{"formula": "Ni3PdSi4", "sg": "P21/m", "xc": "r²SCAN", "V/N [Å^3/atom]": 13}
{"formula": "Y₇Pd₂Se₂", "sg": "Imm2", "xc": "r²SCAN", "V/N [Å^3/atom]": 26}
{"formula": "K₂TlInBr₄", "sg": "P2/m", "xc": "r²SCAN+rVV10", "V/N [Å^3/atom]": 35}
{"formula": "FeZr6N4", "sg": "Cmcm", "xc": "r²SCAN", "V/N [Å^3/atom]": 14}